Calculations on Ti3Nb3Ga2 [#155] with a learned potential, harmonic, on a structure that the potential relaxed and DFT didn't yield a lowest zone-center optical phonon frequency (MLIP, imaginary shown as negative) of 97 cm^-1, a highest Γ-point phonon frequency without LO-TO splitting (machine-learning potential) of 311 cm^-1, a MLIP-predicted frequency of the softest cell-doubling mode (negative for an unstable mode) of 65 cm^-1, a most negative phonon frequency (MLIP, 0 if no imaginary modes) of 0 cm^-1, a MLIP maximum phonon frequency of 311 cm^-1 and an average phonon frequency from a machine-learning interatomic potential of 162 cm^-1.
Calculations on MgSn3Sb3As [#221] with r2SCAN yield a compression modulus of 58 GPa.